First-principles data

Task: estimate the DFT (r2SCAN) result for orthorhombic Hf$_3$Ge$_4$SbTe (Cmcm).
Answer: net magnetization 0.00 μ_B/atom

Q: What does DFT (r2SCAN) give for the monoclinic titanium vanadium carbide Ti$_5$V$_4$C$_6$(100) surface (P2$_1$/m)?
A: The E$_{surf}$ is 2.31 J/m².

Task: estimate the DFT (r2SCAN) result for rhombohedral Pb$_2$MgTeO$_6$ (R3).
Answer: formation energy -1.62 eV per atom

Q: What does r2SCAN+D4 give for anti-CdCl2-type diyttrium carbide?
A: The theoretical E$_{gap}$ is 0.00 eV.
Experiment gives it a band gap of 0 eV (metallic, no gap).